First-principles data

YAu2Al2 (space group P4/nmm) was studied in r2SCAN, where its absorption cross section per unit volume of a small sphere in water from 400 to 700 nm equals 23 μm²/μm³ and its absorption cross section per unit volume of a small sphere in water from 700 to 1350 nm equals 5.6 μm²/μm³.

Within r2SCAN, La2Pt3Al4Ge (space group P-4m2) is found to have a density of electronic states at ε_F of 0.52 per eV per atom.

NbSe2S (space group P21/m) was studied in r²SCAN+rVV10, where its reflectivity at 450 nm equals 32 %, its reflectivity at 550 nm equals 40 %, its reflectivity at 633 nm equals 42 % and its reflectivity at 650 nm equals 42 %.

Fe3CoP4 (space group Pm) was studied in r2SCAN, where its total magnetic moment per atom equals 0.07 Bohr magnetons per atom.

Sc3RhZn2 (space group Cmmm) was studied in r2SCAN, where its density of electronic states at ε_F equals 0.58 per eV per atom.

ν-europium orthoborate was studied in r2SCAN, where its B/G equals 2.00, its longitudinal sound velocity v_L equals 5.25 km/s, its transverse elastic wave velocity v_t equals 2.87 km/s, its average sound speed v_avg equals 3.20 km/s, its Debye temperature θ_D equals 419 K and its theoretical minimum κ_L equals 1.2 W/mK.

Within r²SCAN+U, Pb2Mn3(HPO4)2(PO4)2 (space group P21/c) is found to have a C46 of -5.8 GPa.

Within r²SCAN + SOC, Rb3Y2(BO3)3 (space group Pna21) is found to have a SOC-induced valence-band spin splitting of 0.00 meV and an energy separation of the spin-split conduction bands of 0.00 meV.